First-principles data

Formula, Space group, System, Method, Remark, Result
non-crystalline In–Ga–Zn oxide with [In]:[Ga]:[Zn] = 1:4:1, -, "O atom (neighbours Ga at 1.82 Å (which has 4 O), Ga at 1.87 Å (5 O), Ga at 2.03 Å (5 O); 2.81 Å from the defect) at an O vacancy (charge 0; the missing O was bonded to 1 In and 2 Ga; nearest metals Ga at 1.8 Å, In at 1.8 Å, Ga at 2.6 Å, Ga at 3.3 Å and Ga at 3.3 Å)", DFT-r2SCAN, not checked against measurements; a learned potential made the glass; with the core hole its sign may differ, "initial-state O 1s core-level shift (CLS) from the mean O binding energy in the defect-free film -0.41 eV; O 1s BE shift (initial state only, same atom, defective minus pristine) 0.24 eV"
monoclinic ZrO2, P21/c, "Se incorporated on the O sublattice (SeO), charge +1, spin 1/2, on the O site with 3 Zr at a mean 2.09 Å, about C1 symmetry, nucleus: O with 4 Zr at 2.18 to 2.28 Å, 2.85 Å from the atom with the most spin", DFT-HSE06, this charge is never the stable one, ¹⁷O principal hyperfine coupling constant (smallest in magnitude) -15.8 MHz; ¹⁷O A-tensor eigenvalue of intermediate magnitude -15.9 MHz; largest-magnitude principal value of the ¹⁷O hyperfine tensor -42.2 MHz; core contribution to the ¹⁷O Fermi contact term 7.18 MHz